Simulation summary

With optPBE-vdW, we obtain for the (101) surface of W4Pt5Cu [P4/mmm] (10.8 Å film) a density of states within about 0.2 eV of the Fermi energy of 0.749 states/eV per atom. With MACE-MPA-0 (machine-learned potential), we obtain for a neutral Pt vacancy in La4Pt [I4/m] (25-atom cell, Pt-rich) a formation energy of 2.60 eV. Calculations on ZrHf2O [Pnna, orthorhombic] with SevenNet-l3i5 (machine-learned potential) yield a mean atomic volume of 18.1 Å3/atom. Calculations on Pb substituting for Mo in TaW6Mo [Cmmm] (1 in 4) with r²SCAN+rVV10 yield an energy of substitution of 3.49 eV. With DFT (r2SCAN), we obtain for the (110) surface of MgAgCuIn [F-43m] (9.2 Å film) a mean nearest-neighbor separation of 2.745 Å, a height difference between the highest and lowest nuclei in the film of 7.784 Å and a smallest interatomic separation of 2.688 Å. Calculations on Zr8N2O [C2/m, monoclinic] with DFT-PBEsol yield a mean atomic volume of 17.0 Å3/atom. Calculations on Sr2ZnAsBi [Cmc21] with hybrid DFT (HSE06) yield a calculated max. energy gap near E_F of 0.616 eV and a calculated highest occupied to lowest unoccupied eigenvalue gap of 0.616 eV. Calculations on a neutral strontium vacancy (16-fold site) in SnAl5Sr5 [P-6m2, hexagonal] (44-atom host supercell) with DFT-PBEsol yield a density of states within about 0.4 eV of the Fermi energy of 0.492 states/eV per atom. With HSE06+D3(BJ), we obtain for V2O5 [P21/c, monoclinic] a conduction-band effective mass of 0.92 m_0. Calculations on the (110) surface of TiNbWAl [F-43m] (11.2 Å film) with DFT-PBEsol yield a workfunction of 4.52 eV. With HSE12s, we obtain for the (11-20) surface of Fe2Co2Ni [R3m] (3.7 Å film) (remark: doubtful: it includes the strain energy of another functional's geometry) an E_surf of 1.62 J m-2. Calculations on a neutral magnesium vacancy in Ni4ScMg [F-43m, cubic] (24 atoms per supercell, pure elements as reference) with revTPSS (remark: doubtful: it includes the strain energy of another functional's geometry) yield a formation energy of 2.37 eV.